Calculated properties

## Co2FeMg in P4/mmm
GGA-PBEsol results
formation energy: 0.1 eV per atom

## cuprite-type disilver oxide in Pn-3m, No. 224
HSE06@PBE results
calculated lowest direct bandgap: 1.216 eV
measured: band gap = 1.2 eV

## orthorhombic NiWMo2 in Cmm2, No. 35, -1.6% uniaxial deformation along [100]
GGA-PBEsol results
longest Ni–X distance (X = first-shell neighbor): 3.167 Å
average Poisson strain: 0.645 %

## CuAu-ordered InGaSb2 in P-4m2, No. 115
GGA-PBEsol results
lattice parameter a: 4.463 Å
c lattice constant: 6.334 Å
calculated density: 5.633 g/cc
average nearest-neighbour interatomic distance: 2.706 Å
shortest bond length from In to its first coordination sphere: 2.801 Å
longest In–X distance (X = first-shell neighbor): 2.801 Å

## ZrO2 in P42/nmc, -0.75% uniaxial strain along [110]
GGA-PBEsol results
lattice parameter a: 3.577 Å
c lattice constant: 5.183 Å
calculated density: 6.172 g/cc
average nearest-neighbour interatomic distance: 2.074 Å
shortest bond length from Zr to its first coordination sphere: 2.074 Å
longest Zr–X distance (X = first-shell neighbor): 2.074 Å
measured: unstrained ZrO2 (tetragonal, P42/nmc): a = 5.11 Å (face-centred fluorite-type cell), density = 6.09 g/cm³ (ceramic, Y2O3-stabilised)

## BiSb3Te6, sheet
GGA-PBE results
ionization potential: 5.1 eV

## orthorhombic Hf2GeTiO8 in Pmm2, No. 25
r²SCAN results
remark: doubtful: it includes the strain energy of another functional's geometry
formation energy: -3.0 eV per atom

## rhombohedral AgNa3O2 in R-3m, No. 166
AM05 results
effective mass of electrons: 0.71 m0